## LuPtAl (Pnma), r2SCAN structure, axes b < a < c
HSE06 + Boltzmann transport with a constant mean free path results
remark: the same calculation in r2SCAN missed its lab check; the mean Hall coefficient's sign depends on the scattering that is assumed
weak-field ordinary Hall coefficient at 295 K with the magnetic field along the a axis: -1.50 ×10⁻¹⁰ m³/C
ordinary Hall coefficient for B ∥ b and ωcτ ≪ 1 at 295 K (RH < 0 for electrons): -1.15 ×10⁻¹⁰ m³/C
ordinary Hall resistivity per unit field ρH/B at 295 K for weak B along c (negative for electron-like conduction): 2.04 ×10⁻¹⁰ m³/C
ordinary Hall effect (OHE) coefficient averaged over orientations at 295 K (weak field, negative for electrons): -0.204 ×10⁻¹⁰ m³/C

## La2Ir3Ge5 (Ibam), r2SCAN structure, axes c < a < b
r2SCAN + SOC + Boltzmann transport with a constant mean free path results
remark: the same calculation in r2SCAN missed its lab check
weak-field ordinary Hall coefficient at 295 K with the magnetic field along the a axis: 1.04 ×10⁻¹⁰ m³/C
ordinary Hall coefficient for B ∥ b and ωcτ ≪ 1 at 295 K (RH < 0 for electrons): -2.62 ×10⁻¹⁰ m³/C
ordinary Hall resistivity per unit field ρH/B at 295 K for weak B along c (negative for electron-like conduction): 15.8 ×10⁻¹⁰ m³/C
ordinary Hall effect (OHE) coefficient averaged over orientations at 295 K (weak field, negative for electrons): 4.75 ×10⁻¹⁰ m³/C